Formula; System; Functional; Remark; Change in transition-state energy from the clean surface, with both energies relative to the gas [eV]
the reaction NH3* → NH2* + H* on Ru(10-15) precovered with 2.4 Me-amd per nm²; 1.69 nm² cell, Me-amd: N,N'-dimethylacetamidinate; rev-vdW-DF2; "this method missed its lab check on clean surfaces' barriers; the clean surface's cell may differ in width"; 0.70